DFT results

ωB97X-D3(BJ) run on the transition state of the gas-phase ligand exchange MoF6 + SiH2Cl2 → MoClF5 + SiH2ClF, singlet path finished: Si···F separation in the nascent bond = 1.79 Å, Mayer bond order (MBO) of the Si–F bond being formed = 0.60
ωB97X-D3(BJ) run on gaseous SiFCl⁻, doublet, anion of: chlorofluorosilylene finished: d(Si–F) = 1.679 Å, d(Si–Cl) = 2.239 Å, Cl–Si–F angle = 97 degrees